Calculated properties

According to an optimally tuned hybrid (PBE-based), RbPO3 (space group R3m) has a tuned short-range Fock exchange fraction α of 45.8 % and a spread of the WF selected for tuning of 3.00 Å².